First-principles data

| Crystal | Symmetry | Case | Method | Result | observed |
|---|---|---|---|---|---|
| SiO2 | P21 | [100], [010] shear strain component = +3% | HSE06 hybrid DFT | computed bandgap 7.39 eV | unstrained SiO2 (quartz, P3121): band gap 9.0 eV (approximate) |
| C6H5AsO3 | P21/m | under 1 GPa | HSE06+D3 | calculated density 2.126 g/cm3; ⟨dNN⟩ 1.185 Å; average As-site bond length (3 nearest neighbors) 1.749 Å | - |
| AlYZn2 | Fm-3m | - | DFT-LDA | enthalpy of formation -0.37 eV/atom | - |
| HfSi3C4 | Amm2 | Imm2 ordering, 42% unlike pairs | HSE06 hybrid DFT | median of the optical transition energies 6.921 eV; relative energy E_rel (reference: Amm2 ordering) -0.005 meV atom⁻¹ | - |
| Hf4SnS4Se6 | P3m1 | +1% uniaxial deformation along [1-100] | HSE06 hybrid DFT | computed bandgap 1.01 eV | - |
| La4Au3Zn | Pmm2 | - | SevenNet-0 (machine-learned potential) | cell volume per atom 28.1 Å³/atom | - |
| Cu2ZnGeS4 | Aem2 | - | revM06 | computed bandgap 3.29 eV | Cu2ZnGeS4 (phase not stated): band gap 2.0 eV (direct) |
| D019 Fe3Ga | - | +2% uniaxial deformation along [0001] | PBEsol+SOC | computed bandgap 0.00 eV | - |
| Ba3AlO4F | I4/mcm | keeping the Sr3AlO4F lattice | GGA-PBEsol | computed bandgap 4.22 eV | - |
| SnZnSeTe | P63mc | - | r²SCAN+rVV10 | enthalpy of formation -0.40 eV/atom | - |
| B4NP2Sb | P3m1 | - | PET-OMat-S (machine-learned potential) | enthalpy of formation 0.16 eV/atom | - |
| Rb2BaCd2Se4 | C2/m | - | PET-OMat-S (machine-learned potential) | Hill shear modulus 7.96 GPa; E_VRH 20.34 GPa; VRH Poisson's ratio 0.278; polycrystalline longitudinal sound velocity 2.417 km/s; transverse sound velocity vt of the polycrystalline aggregate 1.340 km/s; θD from elastic constants 135.4 K | - |